| Formula | Symmetry | System | Method | Remark | Surface energy [J/m²] | lab value |
|---|---|---|---|---|---|---|
| Ga2Pd6Sc | C2/m | (010) surface plane, 4.5 Å thin film | PET-OMat-S (machine-learned potential) | - | 1.02 | - |
| RhTa2Zr2 | I4/mmm | (110) surface plane, 7.0 Å thin film | MACE-MPA-0 (machine-learned potential) | - | 1.86 | - |
| As2BaIr2 | I4/mmm | (100) surface plane, 6.1 Å thin film | HISS+SOC | doubtful: it includes the strain energy of another functional's geometry | 1.11 | - |
| As2BaGe | I-42d | (110) surface plane, 7.9 Å thin film | PET-MAD-S 1.6 (machine-learned potential) | - | 0.45 | - |
| bcc Na | - | (111) surface plane, 19.3 Å thin film | HSE06 | doubtful: it includes the strain energy of another functional's geometry | 0.29 | Na (Im-3m): mean surface energy 0.28 J/m² |
| BaMg2O3 | Immm | (100) surface plane, 5.3 Å thin film | HSE06 | - | 1.36 | - |
| L10 CoNi | P4/mmm | (110) surface plane, 5.1 Å thin film | MEAM (force field) | - | 1.98 | - |
| CCl2Eu2N2 | C2/m | (100) surface plane, 14.2 Å thin film | PET-OMat-S (machine-learned potential) | - | 0.57 | - |
| CoIrNi2Sc4 | R-3m | (11-20) surface plane, 11.1 Å thin film | r2SCAN+rVV10 | - | 1.86 | - |
| Cs2SbTl | Imm2 | (100) surface plane, 6.9 Å thin film | PBEsol | - | 0.29 | - |
| HfNiP | P63/mmc | (11-20) surface plane, 7.4 Å thin film | LDA | doubtful: it includes the strain energy of another functional's geometry | 2.50 | - |
| IrLa2 | P-3m1 | (10-10) surface plane, 3.6 Å thin film | r2SCAN | - | 0.96 | - |
| Sc2Zn2Zr3 | R3m | (11-20) surface plane, 9.5 Å thin film | SevenNet-l3i5 (machine-learned potential) | - | 0.84 | - |
| Ga3Rh4Sc | R-3m | (10-10) surface plane, 3.7 Å thin film | r2SCAN | - | 1.93 | - |
| Au2SrZn2 | I4/mmm | (100) surface plane, 4.2 Å thin film | PBEsol+D3(BJ) | doubtful: it includes the strain energy of another functional's geometry | 1.42 | - |
| InAlSe2 | P-1 | (100) surface, 9.9 Å film | PBEsol | - | 0.49 | - |
| CGaTi2 MAX phase | - | (10-10) surface plane, 7.9 Å thin film | HSE06 | doubtful: it includes the strain energy of another functional's geometry | 2.80 | - |
| ordered Hf0.25Zr0.75Sb0.5P0.5 | P3m1 | (11-20) surface plane, 7.6 Å thin film | PET-OMat-S (machine-learned potential) | - | 1.43 | - |
| Ti2NbRu6Al3 | P-3m1 | (10-10) surface, 11.1 Å film | optPBE-vdW | doubtful: it includes the strain energy of another functional's geometry | 2.63 | - |
| AsPdY | P63mc | (11-20) surface plane, 6.4 Å thin film | PBEsol | - | 1.41 | - |
| Cl4KTl | I41/a | (001) surface plane, 3.8 Å thin film | PBEsol+D3(BJ) | doubtful: it includes the strain energy of another functional's geometry | 0.25 | - |
| AlFe2Mo | Fm-3m | (110) surface plane, 4.1 Å thin film | EAM (force field) | not the ground state | 1.60 | - |
| GeIrTi | Pnma | (001) surface plane, 3.7 Å thin film | SevenNet-l3i5 (machine-learned potential) | - | 1.46 | - |
| AuZnGe | F-43m | (110) surface, 8.6 Å film | HSE06 | doubtful: it includes the strain energy of another functional's geometry | 0.83 | - |
| InSbSn | P63mc | (11-20) surface plane, 8.5 Å thin film | HSE06 | doubtful: it includes the strain energy of another functional's geometry | 0.38 | - |
| BaIn2Rh | Cmcm | (001) surface plane, 4.0 Å thin film | PET-OMAD-S (machine-learned potential) | - | 0.89 | - |
| Ca4PbTe5 | I4/mmm | (100) surface plane, 9.0 Å thin film | PET-OMat-S (machine-learned potential) | - | 0.48 | - |
| Ca2MgN4W | Pmn21 | (010) surface plane, 12.8 Å thin film | SCAN | doubtful: it includes the strain energy of another functional's geometry | 1.01 | - |
| CHf2Si | P63/mmc | (11-20) surface plane, 8.1 Å thin film | PBEsol | - | 2.46 | - |
| Ag3AuIn8 | Pm-3m | (111) surface plane, 11.4 Å thin film | PBEsol | doubtful | 0.61 | - |
| Cd3S2Te | P3m1 | (11-20) surface plane, 6.4 Å thin film | HSE06 | - | 0.30 | - |
| Sr3Cu2Ga7 | C2/m | (100) surface, 4.6 Å film | PBEsol | - | 0.81 | - |